DFT results

gaseous Hf(CF3)(NMe2)3, name: tris(dimethylamido)(trifluoromethyl)hafnium by ωB97X-D3(BJ) => Hirshfeld charge on the Hf atom 0.66 e, Hirshfeld charge on the trifluoromethyl ligand -0.33 e, Hirshfeld charge on each dimethylamido ligand -0.11 e